Computed values

Q: What does r2SCAN+rVV10 give for S substituting for Si at the coincidence interface of tetragonal MoSi2(110) with two sheets of graphene (substituting on the most compressed Si site, one solute atom per 0.71 nm², matched at 4:13 surface cells, rotated by 13.9°, graphene strained by 2.1% and 1.8%) (remark: not checked against measurements; an idealized interface, with no sites tried inside the graphene)?
A: The solute binding energy relative to a substitutional site in bulk MoSi₂, negative if bound is -0.58 eV.

Task: estimate the PBEsol on rescaled r2SCAN geometries result for a free-standing 5.07 nm thick (111) film of Al (Fm-3m) (22 atomic layers, 300 K, current along [1-21]) (remark: not checked against measurements).
Answer: ballistic-limit G/W (chemical potential shift Δμ = -0.2 eV) 78.7 G₀/nm, ballistic-limit G/W (chemical potential shift Δμ = -0.1 eV) 79.3 G₀/nm, ballistic-limit G/W (chemical potential shift Δμ = +0.1 eV) 80.2 G₀/nm and ballistic-limit G/W (chemical potential shift Δμ = +0.2 eV) 81.4 G₀/nm

Q: What does r²SCAN give for Cl substituting for Si at the tetragonal MoSi₂(110)/N-terminated TiN(111) coincidence interface (substituting on the most open Si site, one solute atom per 0.71 nm², matched at 4:9 surface cells, rotated by 0.1°, TiN strained by 0.9% and 0.6%) (remark: not checked against measurements; an idealized interface, with no sites tried inside the TiN)?
A: The solute binding energy relative to a substitutional site in bulk MoSi₂, negative if bound is -3.13 eV.

Task: estimate the transition-state theory on optB88-vdW//r2SCAN+rVV10 result for H2 adsorbed on a full inhibitor layer of chlorotrimethylsilane (bound by SiMe3Cl + H* → SiC3H9* + HCl; 2.7 per nm²) on amorphous Al2O3 with 7.2 OH per nm² (1.11 nm² cell, gas at 10 Pa) (remark: r2SCAN+rVV10 missed its lab check on layers' densities and losses; one patch of a glass that a learned potential made; the slab has a lower form).
Answer: base-10 logarithm of the equilibrium fractional coverage of the intact adsorbate at 250 °C, without reactions -8.7